DFT results

Calculations on an O atom (bonded to 2 Ga and 1 Zn; 2.84 Å from the defect) at interstitial H (charge -1; as H on metal; nearest metals Zn at 1.6 Å, In at 2.2 Å, Zn at 2.6 Å, Ga at 2.7 Å and Ga at 3.1 Å) in amorphous indium gallium zinc oxide with an atomic ratio of In:Ga:Zn = 1:3:6 with r2SCAN meta-GGA (remark: not checked against measurements; a learned potential made the glass; usually not the lowest form at this charge; includes a lasting rearrangement of the glass; without the cell's charged background, about 0.2 eV higher per unit of positive charge; with the core hole its sign may differ) yield an O 1s XPS binding energy shift (initial-state approximation) referenced to the mean of all O sites in the defect-free film of 0.09 eV and a ΔE$_{B}$(O 1s, initial state) with respect to the same site in the defect-free cell of -0.09 eV.